Computed values

At the DFT (PBEsol) level, Ba₂IrPtGe [P4/nmm, tetragonal] shows a C33 of 66.23 GPa, a C44 of 8.66 GPa and a Poisson's ratio νH in the Hill approximation of 0.334.